Calculated properties

When the reaction Rh(MeCp)* + O* → Rh(cyclo[C(CH2)CHCHCHCH])* + OH* on Rh(111) is calculated with harmonic transition-state theory on RPBE//rev-vdW-DF2 (remark: the barrier may be too low, as DFT didn't follow the whole path), the log10 of the forward rate constant in s⁻¹ at 200 °C, per site at unit coverages is 0.9, the log10 of the forward rate constant in s⁻¹ at 300 °C, per site at unit coverages is 2.9, the log10 of the forward rate constant in s⁻¹ at 400 °C, per site at unit coverages is 4.3 and the log10 of the reverse rate constant in s⁻¹ at 300 °C, per site at unit coverages is 11.5. We ran transition-state theory on r²SCAN+rVV10 on Mo(CO)6 adsorbed on a full inhibitor layer of butanoic acid (bound by nPrCOOH + OH* → C4H7O2* + H2O; 3.4 per nm²), less one molecule per cell, on amorphous SiO2 with 4.1 OH per nm² (1.45 nm² cell, gas at 10 Pa) (remark: not checked against measurements; one patch of a glass that a learned potential made; the slab has a lower form; with estimated vibrations) and found that its lg θeq for molecular adsorption at 250 °C, with no reactions considered is -6.6. We ran r2SCAN meta-GGA on an O atom (bonded to 2 In and 2 Ga; 3.80 Å from the defect) at an O vacancy (charge +2; the missing O was bonded to 4 In; nearest metals In at 2.3 Å, In at 2.3 Å, In at 2.6 Å, In at 2.6 Å and In at 3.3 Å) in amorphous In-Ga-Zn oxide (In:Ga:Zn = 4:2:3) (remark: not checked against measurements; a learned potential made the glass; without the cell's charged background, about 0.2 eV higher per unit of positive charge; with the core hole its sign may differ) and found that its initial-state oxygen 1s core-electron binding energy minus its mean value in the film without defects is -0.22 eV and its initial-state oxygen 1s core-electron binding energy minus that of the same atom without the defect is -0.07 eV. When β-PdCl2 [R-3] is calculated with rev-vdW-DF2 (remark: has imaginary modes), the d_min(Cl-Cl) is 3.275 Å, the shortest Cl-Pd interatomic distance is 2.328 Å and the d_min(Pd-Pd) is 3.296 Å.